DFT-r2SCAN run on NbTi2Sb in P4_2/mmc finished: formation energy = -0.39 eV atom⁻¹
r2SCAN+rVV10, averaged at 300 K run on Cd7Te6I2 in P-4m2 finished: average hole effective mass = 0.83 m_0
DFT-r2SCAN run on InPbBr3 in Cmcm finished: highest hole effective mass in any crystal direction = 5.28 m_0, splitting between the top two valence bands at the VBM = 0.50 eV, average effective mass of the heavier carrier = 1.28 m_0, ⟨m*⟩(heavier carrier)/⟨m*⟩(lighter carrier) = 2.80
DFT-r2SCAN run on NaGaSe2 in I-42d finished: formation energy = -1.02 eV atom⁻¹